DFT-HSE06 predicts that the (1 0 0) facet of monoclinic Ca4Ru2O9 (No. 14) (top layer half a layer of Ca, then O and CaO, from the bulk band edges) has an E_vac − E_CBM of 1.31 eV.
DFT-r2SCAN predicts that the (1 0 5) facet of tetragonal Ba3Sn2 (No. 96) (top layer BaSn, then Ba2Sn, from the bulk band edges) has an E_vac − E_CBM of 2.34 eV.
DFT-r2SCAN predicts that the (1 1 -1) facet of monoclinic Cu2CdSiTeS3 (No. 8) (top layer half a layer of Cd, then S, from the bulk band edges) has an E_vac − E_CBM of 4.07 eV.
DFT-HSE06 gives the (101) surface of Cu2InGaSe4 (I-4) (ending in Se over In, Se and Ga, from the bulk band edges) an E_vac − E_CBM of 4.56 eV.
DFT-HSE06 gives the (102) surface of SrMgSbF (P4/nmm) (ending in MgF over Sb, from the bulk band edges) an E_vac − E_CBM of 2.48 eV.
r²SCAN+rVV10 predicts that the (0 1 0) facet of triclinic C16H26Cu2N4O12 (No. 2) (top layer H (out of H2O), then 2 H (out of 6 H), C, H (out of H2O), H, C, H (out of HO), C and CO2, from the bulk band edges) has an E_vac − E_CBM of 3.49 eV.
DFT-r2SCAN gives the (1 0 0) facet of orthorhombic Sc2ZrMoO8 (No. 65) (top layer O, then O, from the bulk band edges) an E_vac − E_CBM of 5.51 eV.
DFT-HSE06 predicts that the (10-14) facet of rhombohedral MgCdTeSe (No. 160) (top layer Mg, then Se, from the bulk band edges) has an E_vac − E_CBM of 3.67 eV.
DFT-HSE06 gives the (01-12) surface of GaMoF6 (R-3) (ending in F over 2 F, from the bulk band edges) an E_vac − E_CBM of 4.33 eV.
r²SCAN+U+rVV10 gives the (010) surface of CoCl2·H2O (Pna21) (ending in H over O, from the bulk band edges) an E_vac − E_CBM of 4.55 eV.
DFT-HSE06 gives the (1 1 0) facet of tetragonal AgZn2InS4 (No. 121) (top layer AgInS2, then Zn2S2, from the bulk band edges) an E_vac − E_CBM of 4.18 eV.
DFT-HSE06 gives the (11-20) facet of hexagonal La3CuSnS7 (No. 173) (top layer La, then La and 2 S, from the bulk band edges) an E_vac − E_CBM of 1.49 eV.
DFT-HSE06 predicts that the (1 0 -1) facet of monoclinic KC6HO4Cl2·2H2O (No. 14) (top layer H, then O (out of CO), H (out of CHO2), KHO (out of KHOCl), Cl (out of KHOCl), H, CO, CHO2, CH2OCl, C, C2O, C2O, C, CH2OCl, CO2 (out of CHO2), C (out of CO) and KHOCl, from the bulk band edges) has an E_vac − E_CBM of 4.07 eV.
r²SCAN+rVV10 predicts that the (2 1 0) facet of cubic Sr3BiN (No. 221) (top layer half a layer of SrBi, then Sr2N, from the bulk band edges) has an E_vac − E_CBM of 2.18 eV.
DFT-HSE06 predicts that the (001) surface of CoP2O6 (C2/c) (ending in 2 O over O and P, from the bulk band edges) has an E_vac − E_CBM of 4.48 eV.
DFT-HSE06 gives the (1 0 0) facet of orthorhombic YRuO3 (No. 62) (top layer 2 O, then Y, from the bulk band edges) an E_vac − E_CBM of 3.26 eV.